Calculated properties

Q: What does DFT (r2SCAN) give for RhPtSbO6 (space group P-31c, trigonal)?
A: The bulk modulus is 210 GPa.